Simulation summary

Formula & Symmetry & System & observed & Theory & Surface formation energy [J/m²] \\
\hline
monoclinic Bi$_{2}$In$_{2}$Ni$_{3}$(110) surface & C2/m & thickness t = 8.0 Å & - & DFT-PBE & 0.76 \\
orthorhombic PtSiZr(001) surface & Pnma & thickness t = 11.3 Å & - & DFT-PBEsol & 2.59 \\
orthorhombic CrN$_{3}$TiZr(010) surface & Imm2 & thickness t = 4.4 Å & - & DFT-PBE & 1.05 \\
dhcp Al(10$\bar{1}$0) surface & - & thickness t = 4.9 Å & Al (Fm-3m): mean surface energy 0.98 J/m² (crystal-vapor) & DFT (LDA) & 1.04 \\